First-principles data

a single Ru adatom on Ir(111) with a quarter monolayer of C by r²SCAN+rVV10 (remark: the added element's arrangement is assumed) -> d_min(adatom–C) at the saddle point of the lowest-energy hopping path 1.87 angstrom, saddle-point height over the outermost atom of the clean surface, lowest-energy hopping path 0.94 angstrom, Bader charge at the saddle point of the lowest-barrier hop 0.50 e, magnitude of the adatom's Hirshfeld magnetic moment (spin only) at the easiest hop's transition state 1.40 Bohr magnetons